Computed values

SevenNet-l3i5 (machine-learned potential) predicts that O3-lithium cobaltate (11-20) (t_film = 4.2 Å) has an E_surf of 1.19 J/m2.

EAM (force field) gives the (11-20) surface of FeCoNi in P3m1 (6.0 Å film) an E_surf of 1.74 J/m2.

r2SCAN+D3(BJ)+SOC gives the (100) surface of epsilon-Ag3Sn in Pmmn (4.9 Å film) (remark: doubtful: it includes the strain energy of another functional's geometry) an E_surf of 1.00 J/m2.

LDA+U predicts that the (110) surface plane of hafnium titanate (HfTiO4) in Pmc21 (t_film = 10.7 Å) (remark: doubtful: it includes the strain energy of another functional's geometry) has an E_surf of 0.71 J/m2.

PBE predicts that the (11-20) surface of PdNiAl3 in P3m1 (6.1 Å film) (remark: doubtful: it includes the strain energy of another functional's geometry) has an E_surf of 1.59 J/m2.

PBEsol predicts that thortveitite-type scandium pyrosilicate (110) (t_film = 10.3 Å) (remark: doubtful: it includes the strain energy of another functional's geometry) has an E_surf of 1.09 J/m2.

r2SCAN gives the (100) surface of TiCd in P4/nmm (8.6 Å film) (remark: doubtful: it includes the strain energy of another functional's geometry) an E_surf of 1.33 J/m2.

r2SCAN gives AgCuAl2 (110) in P4mm (t_film = 4.0 Å) (remark: doubtful: it includes the strain energy of another functional's geometry) an E_surf of 1.13 J/m2.

PBEsol gives the (10-11) surface of TiO2 in P3221 (7.8 Å film) an E_surf of 0.28 J/m2. Experiment gives TiO2 (rutile, P42/mnm) a mean surface energy of 2.2 J/m² (anhydrous surface).

PET-OMat-S+D3(BJ) (machine-learned potential) predicts that K4PtNiH4 (110) in P4/mmm (t_film = 8.5 Å) has an E_surf of 0.35 J/m2.

PBEsol predicts that orthorhombic platinum monosilicide (100) (t_film = 8.4 Å) has an E_surf of 1.77 J/m2.

PBE gives the (100) surface plane of platinum digermanide (PtGe2) in Pnnm (t_film = 5.8 Å) an E_surf of 1.38 J/m2.

PBEsol predicts that PbGe (110) in F-43m (t_film = 4.6 Å) (remark: doubtful: it includes the strain energy of another functional's geometry) has an E_surf of 0.52 J/m2.

PBE predicts that the (100) surface plane of tin antimonide (SnSb) in I-4m2 (t_film = 14.9 Å) (remark: doubtful: it includes the strain energy of another functional's geometry) has an E_surf of 0.27 J/m2.

PET-OMat-S (machine-learned potential) predicts that the (110) surface of B2 CoAl in Pm-3m (4.0 Å film) has an E_surf of 2.12 J/m2.

PBEsol gives L12 MnPt3 (111) (t_film = 20.1 Å) an E_surf of 2.01 J/m2.

PBEsol predicts that the (110) surface of zinc-blende AlAs in F-43m (14.2 Å film) has an E_surf of 0.82 J/m2.

PBE+D3(BJ) predicts that the (100) surface of CuSn4AuBi4 in C2 (6.6 Å film) (remark: doubtful: it includes the strain energy of another functional's geometry) has an E_surf of 0.62 J/m2.

PET-MAD-S 1.6+D3(BJ) (machine-learned potential) predicts that Al4N3F3 (100) in C2 (t_film = 4.1 Å) has an E_surf of 2.25 J/m2.

PBEsol predicts that ZrTa2C3 (10-10) in P-3m1 (t_film = 11.0 Å) has an E_surf of 3.96 J/m2.

PET-OMat-S (machine-learned potential) gives CsCl-type CoFe (110) (t_film = 6.0 Å) an E_surf of 2.35 J/m2.

PET-OMat-S (machine-learned potential) gives NbVC (11-20) in P3m1 (t_film = 4.5 Å) an E_surf of 2.87 J/m2.

PBE gives the (010) surface of InSbTe3 in Cc (8.2 Å film) an E_surf of 0.10 J/m2.

PET-OMat-S (machine-learned potential) predicts that NiAs-type vanadium monophosphide (11-20) in P63/mmc (t_film = 11.0 Å) has an E_surf of 1.91 J/m2.